Computed values

At the r2SCAN+rVV10 level, the band of the Si-O stretch of OH bonded to Si (the higher in wavenumber of 2 such; one mode per cell) on α-quartz SiO2(0001) with 9.7 geminal silanols per nm² (lateral cell size 1.4 nm²) (remark: not checked against measurements) shows an infrared intensity I$_{⊥}$ (per cell, field perpendicular to the surface plane) of 200 km/mol.
According to rev-vdW-DF2, the band of the Si-Si stretch of Si bonded to three Cl and Si (mixed with the symmetric Si-Cl stretch of Cl bonded to Si; one mode per cell) at the reacting site after the step SiHCl3(g) → SiCl3* + H* (at the two atoms of one dimer (bare Si and bare Si)) on bare silicon (001) surface with a 2×1 reconstruction (lateral cell size 2.4 nm²) (remark: not checked against measurements; the product may have lower forms) has an infrared intensity I$_{⊥}$ (per cell, field perpendicular to the surface plane) of 6.2 km/mol.
According to PBEsol, the band of the C-C stretch of CH bonded to two C and Hf (mixed with the bend of CH bonded to two C and Hf; the 2nd highest in wavenumber of 3 such; 6 modes per cell) at the reacting site after the step N-H* + Hf(MeCp)2Me(OMe) → N-Hf(MeCp)2(OMe)* + CH4 on (0001)-oriented β-Si$_{3}$N$_{4}$ with 6.0 NH$_{2}$ and 6.0 NH surface species per nm² (lateral cell size 1.5 nm²) (remark: not checked against measurements; the product may have lower forms; rough, from few k-points) has a total in-plane IR intensity per cell (both components added) of 16 km/mol.
At the PBEsol level, the band of the bend of OH bonded to two Al and Hf (mixed with the bend of OH bonded to two Al; the highest in wavenumber of 3 such; one mode per cell) at the reacting site after the step O-H* + O-HfCl3* → (O)2HfCl2* + HCl (earlier: HfCl4 binds at O-H and loses Cl as HCl) on hydroxylated α-Al2O3(0001), with 15.3 bridging OH per nm² (1.4 nm² cell) (remark: not checked against measurements; the product may have lower forms; rough, from few k-points) shows a total in-plane IR intensity per cell (both components added) of 12 km/mol.